Calculated properties

DFT (r2SCAN) gives a B–P defect pair (B_{Si}–P_{Si}) in low quartz (silicon dioxide) (charge +1, C1 symmetry, local vibrational mode: the highest of 2, in a phonon gap) (remark: its lab check passed, but had no case like this) a vibrational frequency in the harmonic approximation of 1000 cm⁻¹, an ω_harm (defect B: ¹¹B → ¹⁰B) of 1010 cm⁻¹ and a harmonic vibrational frequency with ¹⁸O substituted for ¹⁶O at an O site 1.44 Å from the defect B atom of 966 cm⁻¹.
rev-vdW-DF2 gives the band of the rock of CH3 bonded to Si (the 2nd highest in wavenumber of 3 such; 2 modes per cell) at the reacting site after the step N-H* + SiMe3(NMe2) → N-SiMe3* + HNMe2 on Si(100)-(2×1), with one NH2 and one H on each dimer, and every NH2 on the same side of the row (1.2 nm² cell) (remark: the product may have lower forms) an intensity-weighted centroid of the harmonic frequencies of 743 cm⁻¹.